DFT results

PtAs (P63/mmc), (11-20) surface, 7.8 Å film by GGA-PBE (remark: doubtful: it includes the strain energy of another functional's geometry) -> E_surf 0.49 J/m2
Al₅GaSb₆ (Cm), (010) surface, 13.2 Å thick film by r²SCAN -> E_surf 0.67 J/m2
tetragonal Si₂W (I4/mmm), (001) surface, 11.7 Å thick film by GGA-PBEsol -> E_surf 2.83 J/m2
B11 CuTi, (101) surface, 16.6 Å thick film by PET-OMAD-S (machine-learned potential) -> E_surf 2.32 J/m2